Simulation summary

crystal, space group, system, theory, result
ordered W0.25Mo0.75, Pmma, uniaxially strained by +1.2% along [001], DFT-PBEsol, D(E) averaged from about 0.2 eV below to about 0.2 eV above E_F 0.583 states/eV per atom; total energy per atom referenced to zero strain 1.944 meV/atom; tension-positive uniaxial stress 3.819 GPa
AlMoN2, P-3m1, -, DFT (LDA), D(E) averaged from about 0.2 eV below to about 0.2 eV above E_F 0.278 states/eV per atom; average Fermi velocity 6.549 10⁵ m/s
NiCo5Pd2, P3m1, -, DFT-PBE, D(E) averaged from about 0.2 eV below to about 0.2 eV above E_F 1.019 states/eV per atom; electron spin polarization in an energy window around E_F -63.04 %; largest single-site spin moment (m_max) 1.881 μB
PtSn4, Ccce, uniaxially strained by +1.5% along [001], DFT-r2SCAN, D(E) averaged from about 0.2 eV below to about 0.2 eV above E_F 0.278 states/eV per atom
MoSnSe4, -, two-dimensional crystal, DFT-PBEsol, D(E) averaged from about 0.2 eV below to about 0.2 eV above E_F 0.550 states/eV per atom
Ag, R-3m, at 8 GPa, DFT-r2SCAN, D(E) averaged from about 0.2 eV below to about 0.2 eV above E_F 0.260 states/eV per atom; average Fermi velocity 13.71 10⁵ m/s
Cu3Au-type PdCu3, -, -, r2SCAN+rVV10, D(E) averaged from about 0.2 eV below to about 0.2 eV above E_F 0.347 states/eV per atom
CoNiAu2Sn4, C2/m, -3% equibiaxial strain in (001), DFT-PBEsol, D(E) averaged from about 0.2 eV below to about 0.2 eV above E_F 0.470 states/eV per atom; total energy per atom referenced to zero strain 17.28 meV/atom; half-trace of the in-plane stress tensor (compression negative) -4.855 GPa